Relaxed structures from a DFT study of RhOCp adsorbed on Rh(100)

They can include metastable forms and reference structures, such as a clean host or a free molecule. Learned potentials proposed many of the starting structures, and made any amorphous part.

A slab (C5H5ORh81), relaxed in rev-vdW-DF2 with the first 48 atoms held:
92
Lattice="10.7803 0 0 0 10.7803 0 0 0 25" pbc="T T F"
Rh 0 0 6
Rh 2.695 0 6
Rh 5.39 0 6
Rh 8.085 0 6
Rh 0 2.695 6
Rh 2.695 2.695 6
Rh 5.39 2.695 6
Rh 8.085 2.695 6
Rh 0 5.39 6
Rh 2.695 5.39 6
Rh 5.39 5.39 6
Rh 8.085 5.39 6
Rh 0 8.085 6
Rh 2.695 8.085 6
Rh 5.39 8.085 6
Rh 8.085 8.085 6
Rh 1.347 1.347 7.906
Rh 4.043 1.347 7.906
Rh 6.738 1.347 7.906
Rh 9.433 1.347 7.906
Rh 1.347 4.043 7.906
Rh 4.043 4.043 7.906
Rh 6.738 4.043 7.906
Rh 9.433 4.043 7.906
Rh 1.347 6.738 7.906
Rh 4.043 6.738 7.906
Rh 6.738 6.738 7.906
Rh 9.433 6.738 7.906
Rh 1.347 9.433 7.906
Rh 4.043 9.433 7.906
Rh 6.738 9.433 7.906
Rh 9.433 9.433 7.906
Rh 0 0 9.811
Rh 2.695 0 9.811
Rh 5.39 0 9.811
Rh 8.085 0 9.811
Rh 0 2.695 9.811
Rh 2.695 2.695 9.811
Rh 5.39 2.695 9.811
Rh 8.085 2.695 9.811
Rh 0 5.39 9.811
Rh 2.695 5.39 9.811
Rh 5.39 5.39 9.811
Rh 8.085 5.39 9.811
Rh 0 8.085 9.811
Rh 2.695 8.085 9.811
Rh 5.39 8.085 9.811
Rh 8.085 8.085 9.811
Rh 4.038 1.336 11.731
Rh 6.738 1.34 11.721
Rh 9.439 1.337 11.733
Rh 1.352 4.042 11.722
Rh 4.039 4.042 11.726
Rh 6.737 4.046 11.713
Rh 9.435 4.043 11.726
Rh 4.041 6.729 11.729
Rh 6.736 6.737 11.723
Rh 9.429 6.735 11.724
Rh 1.347 9.418 11.745
Rh 4.033 9.439 11.741
Rh 6.737 9.432 11.726
Rh 9.44 9.442 11.738
Rh 1.349 1.348 11.754
Rh 1.347 6.715 11.759
Rh 5.417 2.7 13.541
Rh 8.061 2.701 13.542
Rh 5.404 5.391 13.545
Rh 8.072 5.393 13.545
Rh 2.72 8.054 13.537
Rh 10.753 8.055 13.536
Rh 2.779 2.727 13.557
Rh 10.701 2.735 13.56
Rh 10.754 5.344 13.642
Rh 5.399 8.079 13.554
Rh 8.078 8.079 13.552
Rh 5.397 10.774 13.55
Rh 8.076 10.774 13.55
Rh 2.727 5.342 13.679
Rh 2.76 10.741 13.705
Rh 10.713 10.741 13.705
O 1.346 10.514 15.091
Rh 1.348 1.68 15.347
C 1.487 5.675 15.609
C 0.25 4.91 15.742
C 2.608 4.787 15.813
H 1.528 6.755 15.766
H 10.118 5.375 16.13
H 3.582 5.134 16.165
C 2.063 3.505 16.322
C 0.632 3.576 16.274
H 10.738 3.071 16.972
H 2.635 2.955 17.079

A slab (C5H5ORh81), relaxed in rev-vdW-DF2 with the first 48 atoms held:
92
Lattice="10.7803 0 0 0 10.7803 0 0 0 25" pbc="T T F"
Rh 0 0 6
Rh 2.695 0 6
Rh 5.39 0 6
Rh 8.085 0 6
Rh 0 2.695 6
Rh 2.695 2.695 6
Rh 5.39 2.695 6
Rh 8.085 2.695 6
Rh 0 5.39 6
Rh 2.695 5.39 6
Rh 5.39 5.39 6
Rh 8.085 5.39 6
Rh 0 8.085 6
Rh 2.695 8.085 6
Rh 5.39 8.085 6
Rh 8.085 8.085 6
Rh 1.347 1.347 7.906
Rh 4.043 1.347 7.906
Rh 6.738 1.347 7.906
Rh 9.433 1.347 7.906
Rh 1.347 4.043 7.906
Rh 4.043 4.043 7.906
Rh 6.738 4.043 7.906
Rh 9.433 4.043 7.906
Rh 1.347 6.738 7.906
Rh 4.043 6.738 7.906
Rh 6.738 6.738 7.906
Rh 9.433 6.738 7.906
Rh 1.347 9.433 7.906
Rh 4.043 9.433 7.906
Rh 6.738 9.433 7.906
Rh 9.433 9.433 7.906
Rh 0 0 9.811
Rh 2.695 0 9.811
Rh 5.39 0 9.811
Rh 8.085 0 9.811
Rh 0 2.695 9.811
Rh 2.695 2.695 9.811
Rh 5.39 2.695 9.811
Rh 8.085 2.695 9.811
Rh 0 5.39 9.811
Rh 2.695 5.39 9.811
Rh 5.39 5.39 9.811
Rh 8.085 5.39 9.811
Rh 0 8.085 9.811
Rh 2.695 8.085 9.811
Rh 5.39 8.085 9.811
Rh 8.085 8.085 9.811
Rh 1.336 1.338 11.745
Rh 4.043 1.345 11.732
Rh 6.749 1.337 11.745
Rh 9.432 1.345 11.74
Rh 1.351 4.032 11.722
Rh 4.043 4.04 11.727
Rh 6.735 4.032 11.722
Rh 9.432 4.035 11.722
Rh 1.355 6.737 11.72
Rh 4.043 6.736 11.724
Rh 6.731 6.737 11.72
Rh 9.433 6.732 11.722
Rh 1.339 9.44 11.743
Rh 4.043 9.433 11.734
Rh 6.747 9.44 11.743
Rh 9.433 9.425 11.749
Rh 0.007 5.382 13.537
Rh 8.078 5.381 13.538
Rh 0.016 8.031 13.546
Rh 8.07 8.03 13.546
Rh 0.014 2.734 13.573
Rh 2.701 2.701 13.553
Rh 5.384 2.701 13.553
Rh 8.071 2.734 13.574
Rh 2.696 5.387 13.553
Rh 5.39 5.386 13.553
Rh 2.702 8.076 13.554
Rh 5.383 8.076 13.554
Rh 2.7 10.777 13.552
Rh 5.386 10.777 13.552
Rh 0.066 10.755 13.691
Rh 8.02 10.755 13.692
O 9.434 10.286 14.996
Rh 9.438 1.425 15.505
H 10.596 4.049 16.27
H 7.905 3.796 16.393
C 8.63 3.067 16.749
C 10.055 3.2 16.682
C 10.639 2.035 17.286
H 0.922 1.83 17.376
C 8.33 1.821 17.398
H 7.337 1.425 17.59
C 9.572 1.192 17.727
H 9.686 0.212 18.182

A slab (C5H5ORh81), relaxed in rev-vdW-DF2 with the first 48 atoms held:
92
Lattice="10.7803 0 0 0 10.7803 0 0 0 25" pbc="T T F"
Rh 0 0 6
Rh 2.695 0 6
Rh 5.39 0 6
Rh 8.085 0 6
Rh 0 2.695 6
Rh 2.695 2.695 6
Rh 5.39 2.695 6
Rh 8.085 2.695 6
Rh 0 5.39 6
Rh 2.695 5.39 6
Rh 5.39 5.39 6
Rh 8.085 5.39 6
Rh 0 8.085 6
Rh 2.695 8.085 6
Rh 5.39 8.085 6
Rh 8.085 8.085 6
Rh 1.347 1.347 7.906
Rh 4.043 1.347 7.906
Rh 6.738 1.347 7.906
Rh 9.433 1.347 7.906
Rh 1.347 4.043 7.906
Rh 4.043 4.043 7.906
Rh 6.738 4.043 7.906
Rh 9.433 4.043 7.906
Rh 1.347 6.738 7.906
Rh 4.043 6.738 7.906
Rh 6.738 6.738 7.906
Rh 9.433 6.738 7.906
Rh 1.347 9.433 7.906
Rh 4.043 9.433 7.906
Rh 6.738 9.433 7.906
Rh 9.433 9.433 7.906
Rh 0 0 9.811
Rh 2.695 0 9.811
Rh 5.39 0 9.811
Rh 8.085 0 9.811
Rh 0 2.695 9.811
Rh 2.695 2.695 9.811
Rh 5.39 2.695 9.811
Rh 8.085 2.695 9.811
Rh 0 5.39 9.811
Rh 2.695 5.39 9.811
Rh 5.39 5.39 9.811
Rh 8.085 5.39 9.811
Rh 0 8.085 9.811
Rh 2.695 8.085 9.811
Rh 5.39 8.085 9.811
Rh 8.085 8.085 9.811
Rh 6.737 1.354 11.727
Rh 1.347 4.021 11.737
Rh 4.035 4.017 11.744
Rh 6.737 4.04 11.723
Rh 9.439 4.017 11.744
Rh 1.347 6.738 11.707
Rh 4.053 6.744 11.716
Rh 6.737 6.737 11.715
Rh 9.422 6.744 11.716
Rh 1.347 9.429 11.713
Rh 4.046 9.448 11.726
Rh 6.738 9.436 11.717
Rh 9.429 9.448 11.726
Rh 4.023 1.344 11.758
Rh 9.452 1.344 11.758
Rh 1.347 1.376 11.773
Rh 0.01 5.412 13.549
Rh 2.683 5.413 13.549
Rh 5.403 5.399 13.542
Rh 8.072 5.399 13.542
Rh 2.718 8.056 13.523
Rh 5.402 8.08 13.547
Rh 8.073 8.08 13.547
Rh 10.758 8.056 13.523
Rh 5.405 10.774 13.547
Rh 8.07 10.774 13.547
Rh 5.409 2.699 13.561
Rh 8.065 2.699 13.561
Rh 2.773 10.717 13.638
Rh 10.702 10.716 13.637
Rh 2.776 2.811 13.793
Rh 10.698 2.811 13.792
O 1.346 10.089 14.918
Rh 1.346 1.293 15.267
C 0.602 5.195 15.547
C 2.085 5.197 15.546
C 0.158 3.809 15.804
C 2.533 3.81 15.803
H 0.062 6.029 16.016
H 2.625 6.032 16.014
C 1.346 3.048 16.264
H 3.507 3.646 16.271
H 9.964 3.643 16.271
H 1.346 2.614 17.286

A slab (C5H5ORh81), relaxed in rev-vdW-DF2 with the first 48 atoms held:
92
Lattice="10.7803 0 0 0 10.7803 0 0 0 25" pbc="T T F"
Rh 0 0 6
Rh 2.695 0 6
Rh 5.39 0 6
Rh 8.085 0 6
Rh 0 2.695 6
Rh 2.695 2.695 6
Rh 5.39 2.695 6
Rh 8.085 2.695 6
Rh 0 5.39 6
Rh 2.695 5.39 6
Rh 5.39 5.39 6
Rh 8.085 5.39 6
Rh 0 8.085 6
Rh 2.695 8.085 6
Rh 5.39 8.085 6
Rh 8.085 8.085 6
Rh 1.347 1.347 7.906
Rh 4.043 1.347 7.906
Rh 6.738 1.347 7.906
Rh 9.433 1.347 7.906
Rh 1.347 4.043 7.906
Rh 4.043 4.043 7.906
Rh 6.738 4.043 7.906
Rh 9.433 4.043 7.906
Rh 1.347 6.738 7.906
Rh 4.043 6.738 7.906
Rh 6.738 6.738 7.906
Rh 9.433 6.738 7.906
Rh 1.347 9.433 7.906
Rh 4.043 9.433 7.906
Rh 6.738 9.433 7.906
Rh 9.433 9.433 7.906
Rh 0 0 9.811
Rh 2.695 0 9.811
Rh 5.39 0 9.811
Rh 8.085 0 9.811
Rh 0 2.695 9.811
Rh 2.695 2.695 9.811
Rh 5.39 2.695 9.811
Rh 8.085 2.695 9.811
Rh 0 5.39 9.811
Rh 2.695 5.39 9.811
Rh 5.39 5.39 9.811
Rh 8.085 5.39 9.811
Rh 0 8.085 9.811
Rh 2.695 8.085 9.811
Rh 5.39 8.085 9.811
Rh 8.085 8.085 9.811
Rh 1.345 1.337 11.722
Rh 4.042 1.34 11.722
Rh 6.741 1.337 11.722
Rh 9.433 1.345 11.727
Rh 1.341 4.042 11.72
Rh 4.042 4.037 11.722
Rh 6.745 4.042 11.72
Rh 9.433 4.041 11.724
Rh 1.357 6.745 11.743
Rh 4.043 6.73 11.749
Rh 6.729 6.745 11.743
Rh 9.433 6.738 11.734
Rh 1.359 9.422 11.745
Rh 4.042 9.43 11.74
Rh 6.726 9.423 11.745
Rh 9.433 9.43 11.732
Rh 2.688 2.686 13.538
Rh 5.397 2.687 13.537
Rh 2.68 5.335 13.546
Rh 5.406 5.336 13.546
Rh 2.68 0.039 13.573
Rh 5.403 0.039 13.573
Rh 8.091 0.006 13.553
Rh 10.774 0.006 13.553
Rh -0.001 2.692 13.552
Rh 8.086 2.692 13.553
Rh 8.092 5.381 13.554
Rh 10.773 5.381 13.554
Rh 8.09 8.082 13.552
Rh 10.776 8.082 13.552
Rh 2.63 8.06 13.691
Rh 5.456 8.061 13.691
O 4.044 7.592 14.996
Rh 4.042 9.511 15.505
H 5.17 1.367 16.271
H 2.481 1.085 16.389
C 3.213 0.364 16.747
C 4.637 0.513 16.683
C 5.233 10.134 17.289
C 2.926 9.895 17.395
H 6.298 9.942 17.382
H 1.936 9.488 17.584
C 4.175 9.281 17.727
H 4.298 8.301 18.184

A slab (C5H5ORh81), relaxed in rev-vdW-DF2 with the first 48 atoms held:
92
Lattice="10.7803 0 0 0 10.7803 0 0 0 25" pbc="T T F"
Rh 0 0 6
Rh 2.695 0 6
Rh 5.39 0 6
Rh 8.085 0 6
Rh 0 2.695 6
Rh 2.695 2.695 6
Rh 5.39 2.695 6
Rh 8.085 2.695 6
Rh 0 5.39 6
Rh 2.695 5.39 6
Rh 5.39 5.39 6
Rh 8.085 5.39 6
Rh 0 8.085 6
Rh 2.695 8.085 6
Rh 5.39 8.085 6
Rh 8.085 8.085 6
Rh 1.347 1.347 7.906
Rh 4.043 1.347 7.906
Rh 6.738 1.347 7.906
Rh 9.433 1.347 7.906
Rh 1.347 4.043 7.906
Rh 4.043 4.043 7.906
Rh 6.738 4.043 7.906
Rh 9.433 4.043 7.906
Rh 1.347 6.738 7.906
Rh 4.043 6.738 7.906
Rh 6.738 6.738 7.906
Rh 9.433 6.738 7.906
Rh 1.347 9.433 7.906
Rh 4.043 9.433 7.906
Rh 6.738 9.433 7.906
Rh 9.433 9.433 7.906
Rh 0 0 9.811
Rh 2.695 0 9.811
Rh 5.39 0 9.811
Rh 8.085 0 9.811
Rh 0 2.695 9.811
Rh 2.695 2.695 9.811
Rh 5.39 2.695 9.811
Rh 8.085 2.695 9.811
Rh 0 5.39 9.811
Rh 2.695 5.39 9.811
Rh 5.39 5.39 9.811
Rh 8.085 5.39 9.811
Rh 0 8.085 9.811
Rh 2.695 8.085 9.811
Rh 5.39 8.085 9.811
Rh 8.085 8.085 9.811
Rh 4.052 1.34 11.738
Rh 6.728 1.341 11.733
Rh 9.433 1.345 11.726
Rh 1.346 1.352 11.723
Rh 1.346 4.045 11.723
Rh 4.042 4.043 11.726
Rh 6.73 4.042 11.721
Rh 9.436 4.043 11.713
Rh 1.338 6.74 11.729
Rh 4.049 6.747 11.74
Rh 6.726 6.742 11.731
Rh 9.432 6.741 11.726
Rh 4.028 9.433 11.745
Rh 9.432 9.43 11.722
Rh 1.324 9.434 11.759
Rh 6.738 9.431 11.754
Rh 2.664 0.028 13.537
Rh 0.003 2.707 13.545
Rh 8.092 2.72 13.542
Rh 0.001 5.375 13.546
Rh 8.09 5.364 13.541
Rh 2.664 8.061 13.537
Rh 10.734 0.024 13.64
Rh 8.125 0.079 13.561
Rh 2.689 2.704 13.553
Rh 5.384 2.704 13.55
Rh 2.688 5.383 13.553
Rh 5.384 5.382 13.55
Rh 8.117 8.002 13.556
Rh 5.351 0.067 13.705
Rh 5.351 8.02 13.705
Rh 10.733 8.051 13.681
O 5.124 9.434 15.091
Rh 7.069 9.431 15.347
C 0.285 9.279 15.61
C 10.306 10.521 15.739
C 10.172 8.164 15.815
H 1.365 9.232 15.768
H 10.776 0.65 16.128
H 10.513 7.188 16.166
C 8.892 8.716 16.323
C 8.971 10.147 16.271
H 8.468 0.046 16.966
H 8.34 8.151 17.083

A slab (C5H5ORh81), relaxed in rev-vdW-DF2 with the first 48 atoms held:
92
Lattice="10.7803 0 0 0 10.7803 0 0 0 25" pbc="T T F"
Rh 0 0 6
Rh 2.695 0 6
Rh 5.39 0 6
Rh 8.085 0 6
Rh 0 2.695 6
Rh 2.695 2.695 6
Rh 5.39 2.695 6
Rh 8.085 2.695 6
Rh 0 5.39 6
Rh 2.695 5.39 6
Rh 5.39 5.39 6
Rh 8.085 5.39 6
Rh 0 8.085 6
Rh 2.695 8.085 6
Rh 5.39 8.085 6
Rh 8.085 8.085 6
Rh 1.347 1.347 7.906
Rh 4.043 1.347 7.906
Rh 6.738 1.347 7.906
Rh 9.433 1.347 7.906
Rh 1.347 4.043 7.906
Rh 4.043 4.043 7.906
Rh 6.738 4.043 7.906
Rh 9.433 4.043 7.906
Rh 1.347 6.738 7.906
Rh 4.043 6.738 7.906
Rh 6.738 6.738 7.906
Rh 9.433 6.738 7.906
Rh 1.347 9.433 7.906
Rh 4.043 9.433 7.906
Rh 6.738 9.433 7.906
Rh 9.433 9.433 7.906
Rh 0 0 9.811
Rh 2.695 0 9.811
Rh 5.39 0 9.811
Rh 8.085 0 9.811
Rh 0 2.695 9.811
Rh 2.695 2.695 9.811
Rh 5.39 2.695 9.811
Rh 8.085 2.695 9.811
Rh 0 5.39 9.811
Rh 2.695 5.39 9.811
Rh 5.39 5.39 9.811
Rh 8.085 5.39 9.811
Rh 0 8.085 9.811
Rh 2.695 8.085 9.811
Rh 5.39 8.085 9.811
Rh 8.085 8.085 9.811
Rh 4.033 1.345 11.729
Rh 9.436 1.344 11.742
Rh 6.737 1.356 11.719
Rh 1.351 4.032 11.726
Rh 4.045 4.047 11.743
Rh 9.424 4.043 11.719
Rh 6.722 4.059 11.741
Rh 1.353 6.727 11.72
Rh 4.052 6.729 11.72
Rh 6.733 6.735 11.743
Rh 9.435 6.747 11.728
Rh 1.336 9.444 11.745
Rh 4.054 9.427 11.72
Rh 6.748 9.429 11.726
Rh 1.339 1.337 11.762
Rh 9.444 9.441 11.762
Rh 5.394 0.015 13.54
Rh 10.765 5.386 13.54
Rh 2.745 0.011 13.59
Rh 8.036 0.007 13.551
Rh 2.698 2.683 13.553
Rh 5.391 2.677 13.552
Rh 8.073 2.707 13.553
Rh 10.773 2.744 13.551
Rh 2.682 5.39 13.6
Rh 8.104 5.389 13.552
Rh 10.769 8.035 13.59
Rh 2.726 8.053 13.585
Rh 5.39 8.099 13.6
Rh 8.098 8.082 13.553
Rh 10.723 0.057 13.665
Rh 5.409 5.371 13.678
Rh 1.427 9.351 15.392
O 0.126 10.656 15.54
C 3.019 6.071 15.594
C 3.232 7.548 15.556
C 4.705 7.777 15.595
C 4.338 5.442 15.677
C 5.349 6.465 15.677
H 4.484 4.442 16.084
H 2.156 5.652 16.123
H 6.354 6.332 16.078
H 5.116 8.646 16.12
H 2.633 8.138 16.333
